DFT results

* Ge<sub>2</sub>WCrTe<sub>6</sub>, sheet: PW91 work function 4.5 eV
* RhCo (space group R-3m, rhombohedral): PBEsol density of states within about 0.4 eV of the Fermi level 1.449 states/eV per atom, spin polarisation near the Fermi level -18.87 %, largest spin moment on one atom 1.698 μB
* vacancy-ordered double perovskite rubidium hexabromostannate: PW91 computed smallest direct gap 1.179 eV
* KBiSn<sub>2</sub>O<sub>6</sub> (space group Amm2, orthorhombic): SevenNet-l3i5 (machine-learned potential) lowest optical phonon at the zone centre (negative if imaginary) 49.78 cm⁻¹
* IrCoAl2 (space group P4/mmm): CHGNet 0.3.0 (machine-learned potential) volume 13 Å³ per atom
* elpasolite CLLC (space group Fm-3m, cubic): LDA (remark: doubtful) hole mass (harmonic mean over directions) 1.724 m_e
* Bi2InSb3Te9, sheet: HSE06@PBE computed smallest direct gap 1.138 eV
* Pb2SnTiO6 (space group P4mm): LAK volume 14 Å³ per atom
* Li2HfMoO6 (space group R3), +1.6% biaxial strain in the (0001) plane, other dimensions held: HSE06 computed band gap 4.5 eV
* ordered Ge<sub>0.5</sub>Sn<sub>0.5</sub>O (space group P2<sub>1</sub>/m, monoclinic), pressurized to 9 GPa: PBE+D3(BJ) density 6.758 g/cm³, mean distance to the nearest neighbour 2.020 Å, mean distance from the Ge site to its 4 nearest neighbours 2.035 Å
* CoPtCu<sub>2</sub> (space group P4mm, tetragonal): RPBE density of states within about 0.2 eV of the Fermi level 0.641 states/eV per atom, mean Fermi velocity 3.683 10⁵ m/s, spin polarisation near the Fermi level -40.82 %, largest spin moment on one atom 1.711 μB
* SrCo<sub>2</sub>Ge<sub>2</sub> (space group I4/mmm, tetragonal), fixed LaCo<sub>2</sub>Ge<sub>2</sub> cell: PBE density of states within about 0.2 eV of the Fermi level 0.580 states/eV per atom